DFT results

ScLuO3 (P3m1); revPBE; electron band mass 1.06 m₀
orthorhombic La2O7Ti2 (Cmc2_1), +3.6% [010]/[100] shear strain; DFT-r2SCAN; electron band mass 1.60 m₀
tetragonal AlNbO6Sr2 (P4/mmm); PBEsol+U; electron band mass 0.83 m₀
Se2W, atomically thin sheet, lattice parameters set to WS2 values; DFT (LDA); electron band mass 0.48 m₀